Simulation summary

Compound & Symmetry & Case & Theory & Result \\
\hline
GdHfGe & P4/nmm & - & DFT-r2SCAN & magnetic moment 0.16 Bohr magnetons per atom \\
MnIr₂ & Cm, monoclinic & (201̄)-oriented surface & the study of adsorption in BEEF-vdW (on RPBE's structures) & Bayesian error estimate σ for the adsorption energy of oxygen (BEEF-vdW) 0.27 eV \\
ZnNi₂O₄ & I4₁/a, tetragonal & (211)-oriented surface & DFT-r2SCAN & specific surface energy 1.41 J/m² \\
TiAs₂O₇ & C2/c, monoclinic & (001)-oriented surface & r²SCAN+rVV10 & specific surface energy 1.10 J/m² \\
SbB₃O₆ & C2, monoclinic & wavelength: 546 & DFT-HSE06 & real part of the complex refractive index at 546 nm from HSE06 bands 1.81; birefringence Δn (λ = 546 nm, HSE06 bands) 0.160 \\
Sr₄Ga₆O₁₃ & Iba2, orthorhombic & - & DFT-HSE06 & formation enthalpy -2.28 eV/atom \\
Na₃Sr₂TaO₆ & C2/m, monoclinic & - & DFT-r2SCAN & rigidity modulus 41 GPa; Young's modulus 102 GPa \\
Heusler ScCu₂Al & - & (111)-oriented surface, slab: large & DFT-r2SCAN & r2SCAN E_ad(H₂O) -1.01 eV; r2SCAN E_ad(NH₃) -1.07 eV; r2SCAN adsorption energy difference (H₂O minus NH₃) 0.060 eV \\